Simulation summary

A surface Hf atom (bonded to 7 O, and to O of the adsorbate; 1.8 Å below the adsorbate-free surface's top heavy atom) beside adsorbed atomic O on HfO2(-111) (monoclinic, hydroxylated, 2.3 terminal OH nm⁻² + 2.3 bridging OH nm⁻²) (areal coverage of 0.76 per square nanometer) was studied in r2SCAN ΔSCF on r2SCAN+rVV10 geometries (remark: its lab check passed, but had no case like this; its calibration, in a metal, may not carry over; less sure for a transition metal in a compound), where its Hf 4f7/2 BE (vs. E_vac of the adsorbate-free surface, one-point calibration to experiment) equals 21.47 eV. the gas-phase dissociative ionization e⁻ + Me-amd → CH3NCNCH3⁺ + CH3 + 2 e⁻ (parent molecule: the neutral radical of the N,N'-dimethylacetamidinato ligand) was studied in B2GP-PLYP-D3(BJ)//ωB97X-D3(BJ) (remark: not checked against measurements), where its Eth (thermochemical, 0 K) equals 9.60 eV. Within HSE06 ΔSCF on r2SCAN geometries, an O atom (neighbours Ga at 1.86 Å (which has 5 O), In at 2.10 Å (5 O), In at 2.17 Å (6 O), Ga at 2.31 Å (5 O)) in amorphous In-Ga oxide (In:Ga = 1:1) (defect-free, quenched sample 2) (remark: not checked against measurements; a learned potential made the glass) is found to have an O 1s core-level binding energy shift relative to the O average in the defect-free film of 0.05 eV. Within DFT-LDA, wurtzite GaN with 33.3% Gd on the cation sublattice ((0001) film, equibiaxial strain +1%, one SQS realization (Ga32Gd16N48), single polarization domain) (remark: not checked against measurements) is found to have an elastic constant C11 of 225 GPa, an elastic constant C12 of 122 GPa, an elastic constant C13 of 116 GPa, an elastic constant C33 of 215 GPa and an elastic constant C44 of 62 GPa. Within harmonic transition-state theory on RPBE//rev-vdW-DF2, the reaction cyclo[C(C(C)(CH2))CCHC(CH2)CHCH]* → cyclo[C(C(C)(CH2))CCC(CH2)CHCH]* + H* on Ru(10-15) is found to have a log10 kf(200 °C) in s⁻¹ of 8.9, a log10 kf(300 °C) in s⁻¹ of 9.7, a log10 kf(400 °C) in s⁻¹ of 10.3 and a log₁₀(k_−1/s⁻¹), reverse step, per site with θ = 1 for each reacting adsorbate, T = 300 °C of 6.9. Na on Ga's site in zinc-blende GaAs in F-43m (charge -2, no free-carrier scattering) was studied in HSE06 (partly with r2SCAN force constants) + T-matrix and Boltzmann transport (remark: the same calculation in r2SCAN missed its lab check on dopants that give free carriers; the defect's scattering is probably a little low), where its defect concentration for a 10% reduction in lattice thermal conductivity at room temperature equals 3.2e+18 cm⁻³ and its defect concentration for a 50% reduction in lattice thermal conductivity at room temperature equals 7.3e+19 cm⁻³. Within optB88-vdW//rev-vdW-DF2, Ti(cyclo[CCHCHCHCH]) adsorbed on N/Ti-terminated TiN(100) (remark: the same calculation in rev-vdW-DF2 missed its lab check) is found to have a formation energy referenced to solid Ti and gas-phase CH4 and H2 of 5.77 eV. A Ga atom (bonded to 4 O at 1.84 to 1.88 Å) in amorphous In-Ga-Zn oxide (In:Ga:Zn = 1:1:2) (defect-free, quenched sample 4) was studied in LAK on r2SCAN geometries (remark: such values missed their lab check; a learned potential made the glass), where its ⁷¹Ga quadrupole coupling constant (C_Q) equals -10.7 MHz.